formula  case  theory  remark  result
clean (0001) surface of cobalt  Cl atom (in Cl4Mo; bonded to Mo, and to Co of the surface; one of 2 alike) of reacted MoCl5 (split into Cl4Mo (on Co) and Cl (on Co)), adsorbate coverage of 1.19 per nm²  r2SCAN ΔSCF on r2SCAN+rVV10 geometries  its lab check passed, but had no case like this; other products may be lower  E_B(Cl 2p3/2) (E_F = 0, calibrated to one experimental line) 198.25 eV
hydroxylated α-Al2O3(0001) termination with 15.3 μ-OH/nm²  Cl atom (in ClHSi; bonded to Si) of the adsorbed product of the step O-H* + O-SiHCl2* → (O)2SiHCl* + HCl (earlier: SiHCl3 binds at O-H and loses Cl as HCl), adsorbate coverage of 0.73 per nm²  PBEsol ΔSCF on r2SCAN+rVV10 geometries  its lab check passed, but had no case like this; the product may have lower forms  Cl 2p3/2 binding energy (referenced to the vacuum level of the adsorbate-free surface, calibrated to one measured line) 203.51 eV
hydroxylated α-cristobalite SiO2(101) (single silanols, 4.9 OH/nm²)  Cl atom (in ClF2; bonded to 2 F, and to O of the surface) of reacted ClF3 (split into ClF2HO (with OH from the slab, with no bond to the surface) and F (on Si)), adsorbate coverage of 0.61 per nm²  PBEsol ΔSCF on r2SCAN+rVV10 geometries  its lab check passed, but had no case like this; other products may be lower; less sure, as electrons probably drifted into a level that the hole pulls down  Cl 2p3/2 binding energy (referenced to the vacuum level of the adsorbate-free surface, calibrated to one measured line) 210.21 eV
Si(100)-(2×1), with one OH and one H on each dimer, and every OH on the same side of the row  Cl atom (bonded to Ta; one of 5 alike) of intact adsorbed TaCl5, coverage 0.85 per nm²  PBEsol ΔSCF on r2SCAN+rVV10 geometries  its lab check passed, but had no case like this  Cl 2p3/2 binding energy (referenced to the vacuum level of the adsorbate-free surface, calibrated to one measured line) 203.40 eV
(2×2)-O_hcp/Ru(0001) at θ_O = 0.25  Cl atom (bonded to 3 Ru of the surface) of reacted SiMe2Cl2 (split into C2H6ClSi (on O and Ru) and Cl (on Ru)), adsorbate coverage of 0.99 per nm²  r2SCAN ΔSCF on r2SCAN+rVV10 geometries  its lab check passed, but had no case like this; other products may be lower  E_B(Cl 2p3/2) (E_F = 0, calibrated to one experimental line) 198.54 eV
Mo(110), with half a layer of O in threefold hollows (2×1)  Cl atom (bonded to Hf, and to Mo of the surface) of intact adsorbed HfCl4, coverage 0.89 per nm²  PBEsol ΔSCF on r2SCAN+rVV10 geometries  its lab check passed, but had no case like this; at best metastable, as a reacted form is lower  E_B(Cl 2p3/2) (E_F = 0, calibrated to one experimental line) 198.97 eV
clean (111) surface of copper  Cl atom (in Cl5Si2; bonded to Si; Cl-Si 2.12 Å; one of 3 alike) of reacted Si2Cl6 (split into Cl5Si2 (on Cu) and Cl (on Cu)), adsorbate coverage of 1.14 per nm²  PBEsol ΔSCF on r2SCAN+rVV10 geometries  its lab check passed, but had no case like this; other products may be lower  E_B(Cl 2p3/2) (E_F = 0, calibrated to one experimental line) 198.89 eV
bare β-Si3N4(0001)  Cl atom (bonded to Si of the surface) of reacted AlMe2Cl (split into Al (on N), 2 × CH3 (on Si) and Cl (on Si)), coverage 0.67 per nm²  PBEsol ΔSCF on r2SCAN+rVV10 geometries  its lab check passed, but had no case like this; the surface is metastable, as it has a lower form; other products may be lower  Cl 2p3/2 binding energy (referenced to the vacuum level of the adsorbate-free surface, calibrated to one measured line) 205.08 eV
clean (111) surface of rhodium  Cl atom (in Cl5W; bonded to W, and to Rh of the surface; one of 3 alike) of reacted WCl6 (split into Cl5W (on Rh) and Cl (on Rh)), adsorbate coverage of 1.01 per nm²  r2SCAN ΔSCF on r2SCAN+rVV10 geometries  its lab check passed, but had no case like this; other products may be lower  E_B(Cl 2p3/2) (E_F = 0, calibrated to one experimental line) 198.54 eV
pristine RuAl(110)  Cl atom (bonded to Al, and to Ru of the surface) of intact adsorbed AlMe2Cl, adsorbate coverage of 1.00 per nm²  PBEsol ΔSCF on r2SCAN+rVV10 geometries  its lab check passed, but had no case like this; at best metastable, as a reacted form is lower  E_B(Cl 2p3/2) (E_F = 0, calibrated to one experimental line) 198.80 eV
bare C54-TiSi2(001)  Cl atom (bonded to Si; one of 2 alike) of intact adsorbed SiH2Cl2, coverage 0.64 per nm²  PBEsol ΔSCF on r2SCAN+rVV10 geometries  its lab check passed, but had no case like this; the thin slab distorts; the surface is metastable, as it has a lower form; at best metastable, as a reacted form is lower  E_B(Cl 2p3/2) (E_F = 0, calibrated to one experimental line) 198.82 eV
bare Ir(111)  Cl atom (in Cl3MoO; bonded to Mo) of reacted MoOCl4 (split into Cl3MoO (on Ir) and Cl (on Ir)), coverage 0.98 per nm²  RPBE ΔSCF on r2SCAN+rVV10 geometries  its lab check passed, but had no case like this; other products may be lower; a charge-transfer final state, so the main line may lie higher  E_B(Cl 2p3/2) (E_F = 0, calibrated to one experimental line) 198.05 eV
bare CoSi2(111), ending in a Si-Co-Si trilayer  Cl atom (bonded to Si and Co of the surface) of reacted ZrCl4 (split into Cl3Zr (on Co and Si) and Cl (on Co and Si)), coverage 0.91 per nm²  RPBE ΔSCF on r2SCAN+rVV10 geometries  its lab check passed, but had no case like this; other products may be lower  E_B(Cl 2p3/2) (E_F = 0, calibrated to one experimental line) 198.86 eV
a-HfO2 functionalized with OH at 6.7 groups/nm²  Cl atom (bonded to Zr, and to Hf of the surface; Cl-Zr 2.66 Å, Cl-surface Hf 2.68 Å) of intact adsorbed ZrCl4, adsorbate coverage of 0.84 per nm²  PBEsol ΔSCF on r2SCAN+rVV10 geometries  its lab check passed, but had no case like this; one small patch, and a learned potential made the glass; a bond of the surface opens  Cl 2p3/2 binding energy (referenced to the vacuum level of the adsorbate-free surface, calibrated to one measured line) 203.05 eV
clean (110) surface of tungsten  Cl atom (in Cl2HSi; bonded to Si, and to W of the surface) of reacted SiHCl3 (split into Cl2HSi (on W) and Cl (on W)), adsorbate coverage of 0.88 per nm²  RPBE ΔSCF on r2SCAN+rVV10 geometries  its lab check passed, but had no case like this; other products may be lower  E_B(Cl 2p3/2) (E_F = 0, calibrated to one experimental line) 198.75 eV
bare monoclinic ZrO2(-111)  Cl atom (in Cl2Hf; bonded to Hf) of the adsorbed product of the step HfCl3* → HfCl2* + Cl* (earlier: HfCl4 dissociates at its bond to Cl), coverage 0.75 per nm²  r2SCAN ΔSCF on r2SCAN+rVV10 geometries  its lab check passed, but had no case like this; the product may have lower forms  Cl 2p3/2 binding energy (referenced to the vacuum level of the adsorbate-free surface, calibrated to one measured line) 204.00 eV
pristine am-InGaZnO4 surface  Cl atom (bonded to Si; Cl-Si 2.09 Å; one of 2 alike) of intact adsorbed SiCl4, adsorbate coverage of 0.86 per nm²  HSE06 ΔSCF on r2SCAN+rVV10 geometries  its lab check passed, but had no case like this; one small patch, and a learned potential made the glass; at best metastable, as a reacted form is lower  Cl 2p3/2 binding energy (referenced to the vacuum level of the adsorbate-free surface, calibrated to one measured line) 205.18 eV
pristine NiAl(110)  Cl atom (bonded to Si) of intact adsorbed SiH3Cl, adsorbate coverage of 1.08 per nm²  r2SCAN ΔSCF on r2SCAN+rVV10 geometries  its lab check passed, but had no case like this; partly dissociated, with a bond stretched by over 18%; at best metastable, as a reacted form is lower  E_B(Cl 2p3/2) (E_F = 0, calibrated to one experimental line) 199.03 eV
pristine AlN(10-10)  Cl atom (bonded to Hf, and to Al of the surface; one of 4 alike) of intact adsorbed HfCl4, adsorbate coverage of 1.08 per nm²  r2SCAN ΔSCF on r2SCAN+rVV10 geometries  its lab check passed, but had no case like this  Cl 2p3/2 binding energy (referenced to the vacuum level of the adsorbate-free surface, calibrated to one measured line) 204.49 eV
hydroxylated (111)-oriented MgO slab with 13.1 bridged OH groups per nm²  Cl atom (in ClMoO2; bonded to Mo; accepting an H bond from O) of the adsorbed product of the step O-H* + MoO2Cl2 → O-MoO2Cl* + HCl, adsorbate coverage of 1.09 per nm²  HSE06 ΔSCF on r2SCAN+rVV10 geometries  its lab check passed, but had no case like this; the product may have lower forms  Cl 2p3/2 binding energy (referenced to the vacuum level of the adsorbate-free surface, calibrated to one measured line) 201.39 eV